DFT results

According to r2SCAN+rVV10, tetrakis(tert-butoxo)hafnium adsorbed on amorphous Al2O3 with 7.2 OH/nm² (2.22 nm² supercell) (remark: includes a surface proton's move; one patch of a glass that a learned potential made; the slab has a lower form) has a shortest distance from the molecule's O to the surface's Al of 1.88 Å, a shortest distance from the molecule's Hf to the surface's O of 2.15 Å, a shortest distance from the molecule's O to the surface's H of 1.55 Å, an elongation of the molecule's most stretched Hf-O bond on adsorption of 13 % and a net Bader charge of the adsorbed molecule of -0.05 e.